Computed values

HSE06+D3 predicts that zinc-blende Ge0.5Si0.5 has a total (electronic + ionic) dielectric constant of 12.1.
HSEsol predicts that triclinic Al4MgTe7 (#1) has a total (electronic + ionic) dielectric constant of 9.6.
DFT (r2SCAN) gives Sc4TiO8 (Cm) a total (electronic + ionic) dielectric constant of 24.3.
DFT (r2SCAN) predicts that CaLuB3O7 (Cmm2) has a total (electronic + ionic) dielectric constant of 9.2.
r2SCANh predicts that SiN (Pbca) has a total (electronic + ionic) dielectric constant of 8.1.
hybrid DFT (HSE06) gives tetragonal TiPbO3 a total (electronic + ionic) dielectric constant of 30.0. Experiment gives it a static permittivity of 200 (tetragonal perovskite, 298 K).
hybrid DFT (HSE06) gives monoclinic Nb2Ti3Cu2O12 (#5) a total (electronic + ionic) dielectric constant of 21.4.
DFT (r2SCAN) predicts that stolzite (WPbO4) has a total (electronic + ionic) dielectric constant of 24.0. Experiment gives WPbO4 (I41/a) a static permittivity of 21.4 (ceramic, microwave frequency).
HSEsol gives rhombohedral ordered Hg0.5Cd0.5Se0.5S0.5 (#160) a total (electronic + ionic) dielectric constant of 13.2.
r2SCANh predicts that tetragonal Bi2O3 (#114) has a total (electronic + ionic) dielectric constant of 36.6. Measurements on Bi2O3 (P21/c) find a static permittivity of 18.2 (298 K, at 2 MHz).
r2SCAN+U gives K3Li2Cu3Ti4O12 (C2/m) a total (electronic + ionic) dielectric constant of 21.7.
r2SCANh gives trigonal Mg3P2 (#164) a total (electronic + ionic) dielectric constant of 20.1.